Simulation summary

DFT-PBEsol gives monoclinic Cu2Ir2Ni (#12) (remark: doubtful: it relaxed to a cell whose proportions differ from the given one's by over 8%) a computed band gap Eg of 0.00 eV.
optB88-vdW gives TiS (P-6m2) an electronic density of states near the Fermi level (within about 0.2 eV) of 0.220 states/eV per atom and an average Fermi velocity of 2.132 10⁵ m/s.
DFT-r2SCAN predicts that monoclinic Au4KNb2S8Tl (#6) has a V/N of 27.1 Å³/atom.
PET-MAD-S 1.6 (machine-learned potential) predicts that tetragonal AgCuHgSe4Sn (#82) has an arithmetic mean of the Voigt and Reuss shear moduli of 16.17 GPa, a VRH Young's modulus of 43.95 GPa, a maximum phonon frequency at Γ (simulation cell) of 213.8 1/cm, a mixing enthalpy with respect to I-42m Cu2HgSnSe4 and I-42m Ag2HgSnSe4 of -2.605 meV atom⁻¹, a νH of 0.359 and a longitudinal sound velocity vl (polycrystalline) of 3.408 km s⁻¹.